Simulation summary

## amorphous SiO2 with 4.1 OH/nm², band of the Si-O stretch of OH bonded to Si (mixed with the bend of OH bonded to Si; motion of the slab's own bonds; the higher in wavenumber of 2 such; one mode per cell) at the reacting site before the step O-H* + SiMe3(OEt) → O-SiMe2(OEt)* + CH4, 1.5 nm² cell
r2SCAN+rVV10 results
remark: one small patch, and a learned potential made the glass
average bond length for the stretching mode: 1.596 Å
longitudinal interatomic force constant (Cartesian IFC) of the bond: 32.1 eV/Å²
proportion of the band due to the named motion: 46 %